Simulation summary

a free-standing (010) film of 6 cation layers cut from polar orthorhombic (Pmn21) HfO2, indexed on a 3.4 × 5.1 × 3.8 Å cell, with 1 H2O taken up on each face per 26 Å² cell | r2SCAN+rVV10 (remark: not checked against measurements; sensitive to the arrangement of H; the k-mesh can miss a band edge) | IP (average of both sides): 6.75 eV | χ (mean of both faces): 2.00 eV | computed energy band gap (counting any surface states): 4.75 eV